MgCdZnO3 (magnesium cadmium zinc oxide) in P3m1 (+1.5% uniaxial strain along [1-100]) was studied in PBE, where its lowest ω_opt(Γ) (< 0 if imaginary) equals 89.52 cm⁻¹.